DFT results

## Cu2 Mg1 in Fd3̄m
RPBE results
single-crystal elastic constant C33: 120 GPa
single-crystal elastic constant C44: 42.4 GPa
single-crystal elastic constant C66: 42.4 GPa
expt.: C44 = 42.3 GPa

## Ir2 W1 Zn1 in P4/mmm
r²SCAN results
electric field gradient V_zz at Ir: 15.1 ×10²¹ V/m²
EFG asymmetry parameter η at the Ir site: 0.00
Ir quadrupolar coupling constant C_Q (absolute value): 298 MHz
max. NQR freq. (Ir): 149 MHz